Computed values

[PBEsol on HSE06 geometries] Al2O3/In0.5Ga0.5As(001) stack (As-terminated substrate), As dangling bond (backed by one As, one Ga and one In) with O in place of the As (charge 0; 1.5 Å into the In0.5Ga0.5As from the interface; nearest its centre are O at 0.0 Å, As at 1.8 Å and In at 2.1 Å) in a stack (remark: atoms' shifts narrowly missed their lab check; one small model of the interface; the alloy is an ordered stand-in): initial-state O 1s binding-energy shift caused by the defect (one atom 4.5 Å from the defect's centre) = -0.03 eV, initial-state O 1s binding-energy shift caused by the defect (one atom 4.6 Å from the defect's centre) = -0.04 eV, initial-state Al 2p binding-energy shift caused by the defect (mean over 2 atoms 4.7 Å from the defect's centre) = -0.04 eV
[PBEsol on HSE06 geometries] (100)-oriented orthorhombic Hf0.5Zr0.5O2 on amorphous Al2O3, O vacancy (charge 0; at the interface; nearest its centre are Hf at 2.1 Å, Al at 2.2 Å and Zr at 2.2 Å) in a stack (remark: atoms' shifts narrowly missed their lab check; one small model of the interface; the alloy is an ordered stand-in): initial-state O 1s binding-energy shift caused by the defect (one atom 2.6 Å from the defect's centre) = 0.12 eV, initial-state O 1s binding-energy shift caused by the defect (one atom 2.7 Å from the defect's centre, the lower in value of 2 sorts there) = 0.12 eV, initial-state O 1s binding-energy shift caused by the defect (one atom 2.7 Å from the defect's centre, the higher in value of 2 sorts there) = 0.25 eV, initial-state Al 2p binding-energy shift caused by the defect (one atom 2.8 Å from the defect's centre) = -0.03 eV, initial-state O 1s binding-energy shift caused by the defect (mean over 2 atoms 2.8 Å from the defect's centre) = -0.01 eV, initial-state O 1s binding-energy shift caused by the defect (one atom 3.1 Å from the defect's centre) = 0.02 eV
[PBEsol on HSE06 geometries] amorphous InGa3Zn2O8 with an amorphous HfO2 overlayer, O vacancy (charge 0; 1.1 Å into the amorphous HfO2 from the interface; nearest its centre are Hf at 1.9 Å, Hf at 2.1 Å and Hf at 2.2 Å) in a stack (remark: atoms' shifts narrowly missed their lab check; one small model of the interface): initial-state O 1s binding-energy shift caused by the defect (one atom 3.0 Å from the defect's centre) = 0.16 eV, initial-state O 1s binding-energy shift caused by the defect (one atom 3.1 Å from the defect's centre) = 0.18 eV, initial-state O 1s binding-energy shift caused by the defect (mean over 2 atoms 3.5 Å from the defect's centre, the lower in value of 2 sorts there) = 0.11 eV, initial-state O 1s binding-energy shift caused by the defect (mean over 2 atoms 3.5 Å from the defect's centre, the higher in value of 2 sorts there) = 0.15 eV, initial-state O 1s binding-energy shift caused by the defect (one atom 3.6 Å from the defect's centre) = 0.07 eV, initial-state Zn 2p binding-energy shift caused by the defect (one atom 3.7 Å from the defect's centre) = 0.10 eV
[PBEsol on HSE06+D3(BJ) geometries] amorphous SiO2 on monolayer MoS2, O vacancy (charge 0; 2.7 Å into the amorphous SiO2 from the interface; nearest its centre are Si at 1.4 Å, Si at 1.4 Å and O at 2.3 Å) in a stack (remark: atoms' shifts narrowly missed their lab check; one small model of the interface): initial-state O 1s binding-energy shift caused by the defect (one atom 4.0 Å from the defect's centre, the higher in value of 2 sorts there) = 0.00 eV, initial-state Si 2p binding-energy shift caused by the defect (one atom 4.0 Å from the defect's centre) = -0.07 eV, initial-state Si 2p binding-energy shift caused by the defect (one atom 4.1 Å from the defect's centre) = -0.07 eV
[PBEsol on HSE06 geometries] Si4O5N2 on (001)-oriented Si, N vacancy (charge 0; spin moment 1 μB; 3.0 Å into the amorphous Si4O5N2 from the interface; nearest its centre are O at 0.2 Å, Si at 1.6 Å and Si at 1.8 Å) in a stack (remark: atoms' shifts narrowly missed their lab check; one small model of the interface; atoms move off their sites): initial-state O 1s binding-energy shift caused by the defect (one atom 3.1 Å from the defect's centre) = -0.01 eV, initial-state Si 2p binding-energy shift caused by the defect (one atom 3.1 Å from the defect's centre) = 0.17 eV, initial-state O 1s binding-energy shift caused by the defect (one atom 3.2 Å from the defect's centre) = 0.05 eV, initial-state Si 2p binding-energy shift caused by the defect (one atom 3.2 Å from the defect's centre) = -0.10 eV
[PBEsol on HSE06 geometries] SiO2 on Si(001) (model 4), Si dangling bond (backed by three O) with added F (charge 0; 2.6 Å into the amorphous SiO2 from the interface; nearest its centre are F at 0.8 Å, Si at 0.8 Å and O at 2.0 Å) in a stack (remark: atoms' shifts narrowly missed their lab check; one small model of the interface): initial-state O 1s binding-energy shift caused by the defect (one atom 3.5 Å from the defect's centre, the lower in value of 2 sorts there) = -0.11 eV, initial-state O 1s binding-energy shift caused by the defect (one atom 3.5 Å from the defect's centre, the higher in value of 2 sorts there) = 0.03 eV, initial-state Si 2p binding-energy shift caused by the defect (one atom 3.5 Å from the defect's centre) = 0.09 eV, initial-state O 1s binding-energy shift caused by the defect (one atom 3.6 Å from the defect's centre) = -0.05 eV, initial-state O 1s binding-energy shift caused by the defect (one atom 3.9 Å from the defect's centre) = -0.05 eV, initial-state O 1s binding-energy shift caused by the defect (one atom 4.1 Å from the defect's centre) = 0.07 eV
[PBEsol on HSE06 geometries] amorphous InGaZn4O7 with an amorphous HfO2 overlayer, O vacancy with added 2 F (charge 0; 1.3 Å into the amorphous InGaZn4O7 from the interface; nearest its centre are F at 0.9 Å, F at 1.5 Å and Zn at 1.8 Å) in a stack (remark: atoms' shifts narrowly missed their lab check; one small model of the interface): initial-state O 1s binding-energy shift caused by the defect (mean over 2 atoms 3.5 Å from the defect's centre) = 0.01 eV, initial-state O 1s binding-energy shift caused by the defect (one atom 3.6 Å from the defect's centre) = -0.17 eV, initial-state Zn 2p binding-energy shift caused by the defect (one atom 3.7 Å from the defect's centre) = -0.06 eV, initial-state Ga 2p binding-energy shift caused by the defect (one atom 3.8 Å from the defect's centre) = -0.07 eV, initial-state O 1s binding-energy shift caused by the defect (one atom 3.9 Å from the defect's centre) = 0.03 eV, initial-state O 1s binding-energy shift caused by the defect (one atom 4.3 Å from the defect's centre) = -0.21 eV